Formula  Space group  Case  Method  Energy relative to the unstrained structure [meV atom⁻¹]  Mean in-plane stress σ∥ (positive = tensile) [GPa]
ordered Ga0.75Al0.25As0.5Sb0.5  P3m1  ε_biax = -3% in the (11-20) plane, all other strains zero  PET-MAD-S 1.6 (machine-learned potential)  22.37  -4.934